DFT results

Pca2_1 Hf0.5Zr0.5O2 (100) slab in vacuum (2 cation layers), polar axis c, Hf and Zr in alternate planes, with 2 × (O replaced by 2 F) on each face per 26 Å² cell | HSE06 on r²SCAN+rVV10 geometries (remark: not checked against measurements) | surface energy (mean of both faces, relative to the crystal and free HF and H2O at 0 K): -1.09 J/m² | energy relative to the bulk monoclinic (P21/c) phase and free HF and H2O at 0 K: -803.9 meV per cation | energy of the crystal that it was cut from relative to the bulk monoclinic (P21/c) phase: 66.5 meV per cation | vacuum level at the polarization's positive face minus that at its negative face: 0.05 eV
180° domain wall on the (10-10) plane in wurtzite LiI, the zigzag inversion boundary IDB* | r²SCAN+rVV10 (remark: not checked against measurements) | wall energy: 27.8 mJ/m² | barrier for the whole wall to move one step: 61.1 mJ/m² | field that removes the barrier for the whole wall to move at 0 K: 18 MV/cm | change in polarization across the wall: 44.7 μC/cm²
N(CH3)2 adsorbed on Al-terminated Al3Ta(110) | rev-vdW-DF2 | net Bader charge on the adsorbate: -0.92 e | work function change on adsorption (one adsorbate per 1.4 nm²): -0.26 eV | highest harmonic wavenumber of the adsorbate: 2997 cm-1
aluminum nitride, As atom occupying an Al lattice site, in its lowest form at each charge | DFT (r2SCAN) (remark: not checked against measurements) | relaxation volume (charge 0): 7.5 Å³ | slope of the formation energy with tensile biaxial strain in the (001) plane (charge 0): -20 meV/% | slope of the formation energy with tensile strain under uniaxial stress along [100] (charge 0): -7 meV/%
Ge (Fd-3m) with As on 1.56% of the Ge sites (6.8×10²⁰ cm⁻³), periodic array of neutral dopants, at the undoped r2SCAN lattice, no spin-orbit coupling, conduction band edge taken at L | DFT (r2SCAN) (remark: not checked against measurements) | energy of the conduction valley at Γ relative to the band edge (undoped host): -0.062 eV | change on doping in the energy of the conduction valley at Γ relative to the band edge: -0.023 eV | energy of the conduction valley at 0.81 of the way from Γ to X relative to the band edge (undoped host): 0.346 eV | change on doping in the energy of the conduction valley at 0.81 of the way from Γ to X relative to the band edge: 0.004 eV
hydrogenated amorphous silicon carbon nitride (SiCN:H) with 39 at.% H (model composition Si36N22C28H54), one Kr atom, at one cell's lowest site, centred 2.97 Å from the nearest atom of the undisturbed glass, closest contact Kr to H 2.97 Å | r²SCAN on r²SCAN+rVV10 geometries (remark: not checked against measurements; the glass is a bond-switching model) | solution energy (from the free gas, negative if bound): -0.08 eV
wurtzite Al0.75Sc0.25N with compensating vacancies on 4.17% of the cation sites and compensating vacancies on 4.17% of the N sites, stress-free, one quasi-random Al34Sc12N46 cell | DFT-LDA | longitudinal sound speed along c at open circuit: 8.28 km/s
SiH2Cl2 on clean C54-TiSi2(001), coverage 0.64 per nm², intact | optB88-vdW (remark: the thin slab distorts; the surface is metastable, as it has a lower form; at best metastable, as a reacted form is lower in r2SCAN+rVV10) | shortest bond from adsorbate Si to surface Ti: 2.58 Å
gaseous La(OtBu)3 | PBE0-D3(BJ) | La-O distance (centre to ligand): 2.140 Å | intrinsic atomic orbital charge on the central La: 1.21 e | Bader charge on the central La: 2.14 e
gas-phase reaction SiHMe3 + NH3 → SiHMe2(NH2) + CH4 | r²SCAN-D4//PBE0-D3(BJ) | reaction enthalpy at 298 K: -56.3 kJ/mol
substitutional hydrogen on an oxygen site, H_O, in amorphous indium gallium zinc oxide (In:Ga:Zn = 3:1:2), Fermi level at the conduction band minimum, against ½O2 and ½H2 | HISS (remark: a learned potential made the glass; not checked against measurements; some of its traps are shallow in r2SCAN, and may ionise in a larger cell) | standard deviation over sites of the formation energy (charge -1): 0.61 eV
elementary step *CH3CHC → *CH2CHC + *H on the Ni/Si-terminated (010) facet of NiSi in the cell setting with b < a < c | optB88-vdW//rev-vdW-DF2 (remark: not checked against measurements) | reaction energy (each species adsorbed separately): -0.21 eV
IGZO (space group P2/m), P atom occupying an O lattice site, with its cations ordered, on the O site with 3 In + 1 Zn neighbours at a mean 2.12 Å, net spin 1 μB at charge +4 and 0 μB at charge +3 | HISS (remark: it has rearranged away from the named sites; one charge is never the lowest (negative U); an unsure charge correction; such values missed their lab check) | relaxation energy (charge +4, from the geometry of charge +3): 1.44 eV | relaxation energy (charge +3, from the geometry of charge +4): 1.17 eV
shorted ferroelectric capacitor with P4mm KNbO3(001) meeting the terminal Ir plane of IrAl(001) at both interfaces, 17 cation planes thick, ending in NbO2, CsCl-type IrAl strained to fit the film, abrupt single-domain model, planes counted from the interface that the polarization points away from | r²SCAN+rVV10 (remark: not checked against measurements; the electrode is strained by up to 6.1%) | out-of-plane polar cation-anion offset in cation plane 1: 0.01 Å | out-of-plane polar cation-anion offset in cation plane 2: 0.11 Å | out-of-plane polar cation-anion offset in cation plane 3: 0.12 Å | out-of-plane polar cation-anion offset in cation plane 4: 0.08 Å | out-of-plane polar cation-anion offset in cation plane 5: 0.12 Å | out-of-plane polar cation-anion offset in cation plane 6: 0.07 Å
4H-silicon carbide, vacancy-N pair (v_Si–N_C), 4H polytype, charge -2, spin 1/2, on the hexagonal site of C and the quasi-cubic site of Si, about C1 symmetry, nucleus: C with 3 Si at 1.83 to 1.84 Å, with the most spin | PBEsol on HSE06 geometries | isotropic ¹³C hyperfine coupling a: 84.9 MHz | axial ¹³C hyperfine coupling b (A∥ = a + 2b): 46.7 MHz | net spin on the atom (in its Voronoi cell): 0.540 electrons
N occupying the oxygen site in amorphous 4:1:1 In-Ga-Zn oxide, at an O site originally bonded to In at 2.14 Å, In at 2.18 Å, In at 2.24 Å, In at 2.40 Å | DD-PBE0 (remark: a learned potential made the glass; not checked against measurements, and a related check on crystals missed; a single hole may be bound too weakly; one site in one model) | transition level below conduction band (+1/0): 0.93 eV | transition level below conduction band (0/-1): 0.91 eV | transition level above valence band (+1/0): 1.93 eV | transition level above valence band (0/-1): 1.95 eV
SiO2 on Si0.75Ge0.25(001) pseudomorphic to Si, Si dangling bond (backed by two Si and one Ge, a model of the Pb1 centre) near the interface, 1.0 Å into the Si0.75Ge0.25 from interface 1, total charge 0, reaction: Si-H + H2O → Si-OH + H2 | HSE06 + transition-state theory with a kT/h prefactor (remark: one path at one site in one model; not checked against measurements) | log10 of the zero-point-corrected forward rate per second (at 125 °C): -12.5 | log10 of the zero-point-corrected forward rate per second (at 400 °C): -1.9
C_i (intralayer) in free-standing monolayer 2H-MoSe2 | r²SCAN+rVV10 (remark: the same atoms are lower as another defect; not checked against measurements) | formation energy when neutral (from graphite): 3.80 eV
tungsten (space group Im-3m), As replacing W at the peak of the γ-surface path for a 1/2[11-1] displacement on (112) | PBEsol on r²SCAN geometries (remark: not checked against measurements) | segregation energy (on the site nearest the fault plane, negative if bound): -1.496 eV
ZrOsSi (space group Pnma), r2SCAN structure, axes b < a < c | LAK (remark: its Fermi surface is small, so slight doping could change this greatly; it has a gap, or nearly one, in some functional, so may be no metal) | ballistic conductance per area (across the (111) plane): 0.0289 ×10¹⁵ S/m²
polar orthorhombic (Pca21) HfO2 with Sr on 6.25% of the cation sites and compensating vacancies on 3.12% of the O sites, (001) film at -2% biaxial strain, one quasi-random Hf30Sr2O62 cell, single domain, axis 1 the long one and 3 along the polarization as counted from fluorite | DFT-LDA (remark: not checked against measurements) | elastic constant C11: 424 GPa | elastic constant C22: 351 GPa | elastic constant C33: 390 GPa | elastic constant C23: 138 GPa | elastic constant C13: 149 GPa | elastic constant C12: 188 GPa
H(ads) on Ru(10-15) precovered with C5H5 at 2.4 groups/nm², 1.69 nm² cell | optB88-vdW//rev-vdW-DF2 (remark: the same calculation in rev-vdW-DF2 missed its lab check on clean surfaces; the search may have missed a lower arrangement of the layer) | formation energy (against H2(g)): -0.55 eV
neutral Ne atom interacting with a neutral Co atom in vacuum, lowest electronic state found, head-on collision, by centre-of-mass energy | scalar-relativistic MP2 (remark: not checked against measurements; less sure, as one determinant describes the pair poorly) | distance of closest approach (at 1 eV): 1.863 Å | distance of closest approach (at 3 eV): 1.587 Å
amorphous Ga-Zn oxide (Ga:Zn = 2:1), O atom (of those within 4 Å) whose 1s level changes most at an O vacancy (charge 0) | HSE06 on r²SCAN geometries (remark: such values missed their lab check; a learned potential made the glass; some sites include a lasting rearrangement of the glass) | size of the quadrupole coupling C_Q of ¹⁷O (mean over 6 sites): 5.02 MHz | size of the quadrupole coupling C_Q of ¹⁷O (lowest of 6 sites): 3.83 MHz | size of the quadrupole coupling C_Q of ¹⁷O (highest of 6 sites): 6.19 MHz | scatter (1σ) of the size of the quadrupole coupling C_Q of ¹⁷O (over 6 sites): 0.77 MHz
isolated GaN(100) slab of 5 cation planes built from the B1 (Fm-3m) phase, bare | r²SCAN+rVV10 (remark: not checked against measurements) | mean bond length in cation layer 1 (counted from the surface, mean of both faces): 2.100 Å | mean bond length in cation layer 2 (counted from the surface, mean of both faces): 2.110 Å | mean bond length in cation layer 3 (counted from the surface, mean of both faces): 2.107 Å
silicon, Zn–vacancy pair (v_Si–Zn_Si), charge -2, spin 1, about C3v symmetry, nucleus: Si with 4 Si at 2.36 to 2.37 Å, 3.99 Å from the atom with the most spin, mean of 3 alike | PBEsol on HSE06 geometries (remark: the isotropic part lacks core polarization) | isotropic ²⁹Si hyperfine coupling a: -9.03 MHz | axial ²⁹Si hyperfine coupling b (A∥ = a + 2b): -1.27 MHz
gas-phase reaction ReBr5 → ReBr4 + Br | r²SCAN-D4//PBE0-D3(BJ) (remark: a ground state's spin is unsure) | bond dissociation enthalpy at 298 K: 216.2 kJ/mol
oxygen adatom on the (110) face of CoAl with both aluminum and cobalt in the terminating layer | r²SCAN+rVV10//rev-vdW-DF2 (remark: the same calculation in rev-vdW-DF2 missed its lab check; the slab's lower magnetic state isn't used) | formation energy (against H2O(g) and H2(g)): -0.83 eV
a-HfSiO4, one triplet O2 molecule, at one cell's lowest site, centred 2.92 Å from the nearest atom of the undisturbed glass, closest contact O to O 2.89 Å | rev-vdW-DF2 on r²SCAN+rVV10 geometries (remark: not checked against measurements; a learned potential made the glass; the search can miss sites where the gas takes an electron or reacts) | solution energy (from the free gas, negative if bound): -0.26 eV
amorphous ternary oxide containing indium and zinc in a mole ratio of 1 to 3, Zn atom (bonded to 4 O at 1.94 to 2.02 Å) (the highest in coupling of 3 such), defect-free, quenched sample 4 | HSE06 on r²SCAN geometries (remark: such values missed their lab check; a learned potential made the glass) | quadrupole coupling C_Q of ⁶⁷Zn: 22.4 MHz
amorphous In-Zn oxide (In:Zn = 1:5), Zn atom (bonded to 4 O; 2.62 Å from the defect) at interstitial H (charge -1; as a hydroxyl; nearest metals Zn at 2.4 Å, Zn at 2.5 Å, Zn at 2.5 Å, Zn at 2.6 Å and Zn at 2.7 Å) | LAK on r²SCAN geometries (remark: such values missed their lab check; a learned potential made the glass; metals trap two of the electrons, and in HSE06 such forms are almost never as stable as charge +1; includes a lasting rearrangement of the glass; the sign means little, as η is near 1) | quadrupole coupling C_Q of ⁶⁷Zn: -12.9 MHz
aqueous-phase scission of the indium–arsenic bond in In(OH)2(H2O)-AsH2 (a molecular model for InAs) by the OH⁻ ion, 3 further explicit waters, etchant at 1 mol/L, hydrolysis | ωB97M-V/SMD//B3LYP-D4 (remark: this method missed its lab check; no saddle was found, so a constrained structure stands in for it; includes the metal's uptake of water; the metal may hold too few waters) | Gibbs energy of the first transition state relative to the separated reactants (In-As breaks, 25 °C): 72.5 kJ/mol